Simulation summary

Within r²SCAN on HSE06 geometries, vanadium replacing Ge in tetragonal germanium(IV) oxide (charge -1, spin 1, about D2h symmetry, nucleus: Ge with 6 O at 1.84 to 1.93 Å, 2.87 Å from the atom with the most spin, mean of 2 alike) (remark: the isotropic part lacks core polarization) is found to have an isotropic ⁷³Ge hyperfine constant of -17.7 MHz and a ⁷³Ge axial hyperfine parameter b (defined by A∥ = a + 2b) of -0.14 MHz. Within rev-vdW-DF2, the reaction PF2* → PF* + F* on Al/Ru-terminated RuAl(110) is found to have a stretched P-F bond length in the TS geometry (bond breaking) of 1.90 Å, a rigid-slab imaginary frequency at the first-order saddle point, given as a positive number of 86 cm-1, a Q_ads^TS (Bader, net) of -0.68 e and a ZPE correction to the forward barrier of -0.03 eV.